DFT results

Formula; Case; Method; Remark; Result
perovskite SrTiO3 with 5 Zr for Ti in 8 formula units; one quasi-random cell, stress-free, space group P1; HSE06 on r²SCAN+rVV10 geometries; not checked against measurements; calculated band gap Eg 4.27 eV
polar o-ZrO₂ with 6.25% of the cations replaced by Al and 1.56% of the O sites left vacant as compensation; (111) film, εxx = εyy = +2%, single SQS cell (Zr₃₀Al₂O₆₃), lowest unconstrained switching pathway found, 32 f.u. switched; GGA-PBEsol; "not checked against measurements; the polar phase is strongly distorted"; ferroelectric switching barrier 56.0 meV per formula unit
amorphous-phase InGaZnO₄; "O atom (bonded to 2 In, 1 Ga and 1 Zn; 3.99 Å from the defect) at interstitial H (charge +1; as a hydroxyl; nearest metals In at 2.5 Å, In at 2.7 Å, In at 2.7 Å, Ga at 2.7 Å and Ga at 2.8 Å)"; r²SCAN; "not checked against measurements; a learned potential made the glass; without the cell's charged background, about 0.2 eV higher per unit of positive charge; with the core hole its sign may differ"; "O 1s XPS binding energy shift (initial-state approximation) referenced to the mean of all O sites in the defect-free film 0.48 eV; initial-state oxygen 1s core-electron binding energy minus that of the same atom without the defect 0.19 eV"
amorphous In-Ga-Zn-O (In:Ga:Zn = 1:1:2); "In atom (with a share of the trapped electrons; neighbours O at 2.14, 2.20, 2.31 and 2.34 Å; nearest metal Zn at 2.75 Å; 1.69 Å from the defect) at an O vacancy holding one H (charge -1; as H on metal; the missing O was bonded to 2 In and 2 Zn; nearest metals In at 1.7 Å, Zn at 1.9 Å, Zn at 2.0 Å, Zn at 2.6 Å and Zn at 3.3 Å)"; HSE06 on r²SCAN geometries; "such values missed their lab check, which had only other elements; a learned potential made the glass; it may ionize in a larger cell; metals trap two of the electrons, and in HSE06 such forms are almost never as stable as charge +1; includes a lasting rearrangement of the glass; the sign means little, as η is near 1"; "C_Q (e²qQ/h) of ¹¹⁵In -164 MHz; quadrupole asymmetry parameter η 0.94"